DFT results

We ran HSE06 on CaScGe2 (Amm2) (on the lattice of YScGe2) and found that its computed energy band gap is 0.00 eV. We ran HISS on ordered CdS₀.₅Se₀.₅ (I4₁/amd, tetragonal) (-1.5% biaxial strain in the (001) plane) and found that its computed energy band gap is 0.96 eV. When NaLaTe₂ (R3̄m, rhombohedral) is calculated with r²SCAN, the lattice parameter a is 4.644 Å, the lattice parameter c is 22.43 Å, the D_calc is 4.958 g/cm3 and the average nearest-neighbor distance is 3.254 Å. When ordered Ga₀.₆In₀.₄Bi (I4̄m2, tetragonal) (+0.8% biaxial strain in the (100) plane) is calculated with PET-OMat-S (machine-learned potential), the V/N is 36.8 Å³ per atom. When MgYCo4 (F-43m) is calculated with PBEsol+SOC, the net spin moment is 0.78 μB/atom. We ran r²SCAN on HfTiPd6Zn4 (I4/mmm) (remark: doubtful: the cell and its end members may not have kept one structure) and found that its energy of mixing ΔE_mix (reference states: TiPd₃Zn₂ and HfPd₃Zn₂, both in space group P4/mmm) is 6.957 meV/atom. We ran PET-OMat-S (machine-learned potential) on IrAg₃ (Cmmm, orthorhombic) and found that its V/N is 16.6 Å³ per atom. When ordered PbSe₀.₅S₀.₂₅Te₀.₂₅ (Cm, monoclinic) (+2% uniaxial strain along [001], other dimensions held) is calculated with GFN1-xTB (tight binding) (remark: without LO-TO splitting), the highest-frequency Γ mode without LO–TO splitting is 243 1/cm. We ran r²SCAN on In2Ga3BP6 (Pmm2) and found that its computed energy band gap is 0.63 eV. We ran r²SCAN on ordered LiGaS₁.₅Se₀.₅ (C2, monoclinic) (remark: doubtful: two programs disagree under PBEsol) and found that its average nearest-neighbor distance is 2.335 Å, its lattice constant b is 5.618 Å, its lattice parameter c is 5.685 Å and its average distance from Ga to its 4 nearest neighbors is 2.316 Å. We ran r²SCAN on ordered VCoSi₀.₂₅Ge₀.₇₅ (P4̄3m, cubic) (at 16 GPa) and found that its lowest optical-branch frequency at the BZ center (negative for an imaginary mode) is 167.8 1/cm. When Ag2B2TeSe3 (C2) is calculated with SevenNet-l3i5 (machine-learned potential), the V/N is 20.6 Å³ per atom. When CdI2-type titanium(IV) telluride (+1.5% shear strain between [1-100] and [11-20]) is calculated with r²SCAN+D3(BJ) (remark: without LO-TO splitting), the highest-frequency Γ mode without LO–TO splitting is 274 1/cm. We ran rVV10 on Bi₂AsPSe₈ (P1, triclinic) and found that its bulk modulus is 28 GPa. When MgHfO₃ (magnesium hafnate) (R3c, rhombohedral) is calculated with HSE06, the computed energy band gap is 7.03 eV. When Y₃TiO (Pm3̄m, cubic) is calculated with PBEsol, the net spin moment is 0.21 μB/atom.